First-principles data

* diamond cubic elemental silicon [Fd-3m], Ga on a lattice site adjacent to Zn on a lattice site (Ga_Si–Zn_Si), charge 0, spin 1/2, about Cs symmetry, nucleus: Si with 4 Si at 2.36 to 2.37 Å, 3.82 Å from the atom with the most spin, mean of 2 alike: HSE06 (remark: probably depends on the cell's size; the isotropic part lacks core polarization) principal ²⁹Si hyperfine value (smallest in size) -2.41 MHz, principal ²⁹Si hyperfine value (middle in size) -2.57 MHz, principal ²⁹Si hyperfine value (largest in size) -11.5 MHz
* 4H-carborundum, O interstitial (O_i), 4H polytype, charge +1, spin 1/2, about Cs symmetry, nucleus: Si with 4 C at 1.81 to 1.87 Å, 1.81 Å from the atom with the most spin, mean of 2 alike: HSE06 (remark: the isotropic part lacks core polarization) principal ²⁹Si hyperfine value (smallest in size) 32.3 MHz, principal ²⁹Si hyperfine value (middle in size) 33.2 MHz, principal ²⁹Si hyperfine value (largest in size) 36.6 MHz
* β-Si3N4 [P63/m], Pt on Si's site, charge +1, spin 1/2, about Cs symmetry, nucleus: Si with 4 N at 1.72 to 1.73 Å, 3.15 Å from the atom with the most spin, mean of 2 alike: HSE06 (remark: the isotropic part lacks core polarization) principal ²⁹Si hyperfine value (smallest in size) -11.0 MHz, principal ²⁹Si hyperfine value (middle in size) -11.3 MHz, principal ²⁹Si hyperfine value (largest in size) -16.0 MHz
* alpha-quartz silicon(IV) oxide [P3221], Ge substituting for Si adjacent to a F interstitial (Ge_Si–F_i), charge 0, spin 1/2, about C1 symmetry, nucleus: Si with 4 O at 1.60 to 1.67 Å, 1.67 Å from the atom with the most spin: HSE06 (remark: HSE06, which gave the structure, may spread the hole too far; the isotropic part lacks core polarization) principal ²⁹Si hyperfine value (smallest in size) 24.6 MHz, principal ²⁹Si hyperfine value (middle in size) 26.5 MHz, principal ²⁹Si hyperfine value (largest in size) 27.0 MHz
* zinc-blende Si0.5Ge0.5 [F-43m], Fe interstitial (Fe_i), an ordered alloy, charge 0, spin 1, about Td symmetry, nucleus: Si with 4 Ge at 2.40 Å, 8.2 Å from the atom with the most spin, mean of 24 alike: HSE06 (remark: the isotropic part lacks core polarization) principal ²⁹Si hyperfine value (smallest in size) 0.90 MHz, principal ²⁹Si hyperfine value (middle in size) 1.04 MHz, principal ²⁹Si hyperfine value (largest in size) 1.12 MHz
* disilicon dinitride oxide [Cmc21], O-on-N antisite defect (O_N), charge -2, spin 1/2, about C1 symmetry, nucleus: Si with 1 O at 1.71 Å and 2 N at 1.78 to 1.82 Å, 2.58 Å from the atom with the most spin: HSE06 (remark: this charge is never the stable one; the isotropic part lacks core polarization) principal ²⁹Si hyperfine value (smallest in size) 89.2 MHz, principal ²⁹Si hyperfine value (middle in size) 134 MHz, principal ²⁹Si hyperfine value (largest in size) 145 MHz